DFT results

Co2 Cu1 O3 (space group P3m1) by r2SCAN+U → formation energy from the elements -1.05 eV/atom
TiSeF8 (space group I-4) by r2SCAN+rVV10 → calculated direct band gap 4.98 eV